| Compound | Space group | System | Method | Remark | Result |
|---|---|---|---|---|---|
| copper (Cu) | Fm-3m, no. 225 | cleavage through a sheet of Hf on Cu sites in the (111) plane, Hf areal density 4.52 nm⁻², i.e. 1 per 4 in-plane primitive cells, uncharged cell, interlayer spacing 2.06 Å at the cut | DFT (r2SCAN) | - | tensile stress across the cleavage plane when rigidly opened by 0.25 Å 17.1 GPa; tensile stress across the cleavage plane when rigidly opened by 0.45 Å 20.7 GPa; tensile stress across the cleavage plane when rigidly opened by 0.5 Å 20.8 GPa; tensile stress across the cleavage plane when rigidly opened by 0.65 Å 20.0 GPa; tensile stress across the cleavage plane when rigidly opened by 0.9 Å 17.0 GPa; tensile stress across the cleavage plane when rigidly opened by 1.4 Å 10.1 GPa |
| aluminium (Al) | Fm-3m, no. 225 | cleavage through a sheet of Ga on Al sites in the (111) plane, Ga areal density 3.63 nm⁻², i.e. 1 per 4 in-plane primitive cells, uncharged cell, interlayer spacing 2.30 Å at the cut | DFT (r2SCAN) | - | tensile stress across the cleavage plane when rigidly opened by 0.25 Å 10.3 GPa; tensile stress across the cleavage plane when rigidly opened by 0.45 Å 12.4 GPa; tensile stress across the cleavage plane when rigidly opened by 0.65 Å 11.6 GPa; tensile stress across the cleavage plane when rigidly opened by 0.9 Å 9.36 GPa; tensile stress across the cleavage plane when rigidly opened by 1.4 Å 5.38 GPa; tensile stress across the cleavage plane when rigidly opened by 2.2 Å 2.30 GPa |
| TiAl3 | I4/mmm | cleavage on the (001) plane, D022 structure, cut between atomic planes 2.14 Å apart, with Al outermost on one side and Ti and Al on the other | DFT (r2SCAN) | r2SCAN probably overstates the clean faces' magnetism | tensile stress across the cleavage plane when rigidly opened by 1.05 Å 21.3 GPa; tensile stress across the cleavage plane when rigidly opened by 1.4 Å 16.4 GPa; tensile stress across the cleavage plane when rigidly opened by 1.9 Å 9.10 GPa; tensile stress across the cleavage plane when rigidly opened by 2.6 Å 3.09 GPa; tensile stress across the cleavage plane when rigidly opened by 3.6 Å 0.68 GPa |
| Co | P63/mmc | cleavage through a sheet of Ag on Co sites in the (0001) plane, 4.78 Ag per nm² or 1 per 4 primitive cells of the plane, neutral cell, cut between atomic planes 1.98 Å apart | DFT-PBEsol | - | tensile stress across the cleavage plane when rigidly opened by 0.25 Å 26.0 GPa; tensile stress across the cleavage plane when rigidly opened by 0.45 Å 31.8 GPa; tensile stress across the cleavage plane when rigidly opened by 0.54 Å 32.2 GPa; tensile stress across the cleavage plane when rigidly opened by 0.65 Å 31.7 GPa; tensile stress across the cleavage plane when rigidly opened by 0.9 Å 26.9 GPa; tensile stress across the cleavage plane when rigidly opened by 1.4 Å 15.7 GPa |
| Si | Fd-3m | cleavage through a sheet of interstitial Li in the (111) plane, 1.95 Li per nm² or 1 per 4 primitive cells of the plane, neutral cell, cut between atomic planes 2.36 Å apart | DFT (r2SCAN) | - | tensile stress across the cleavage plane when rigidly opened by 2.2 Å 3.43 GPa |